Calculated properties

| formula | space group | method | Co–neighbour distance averaged over the 12 closest atoms [Å] |
|---|---|---|---|
| Co3 Nb2 Rh3 | Fmmm | DFT (r2SCAN) | 2.651 |
| CoNi3Cu2Sn2 | Fmmm | DFT (PBEsol) | 2.623 |
| Sc2CoPt3Ag2 | Fmmm | DFT (r2SCAN) | 2.825 |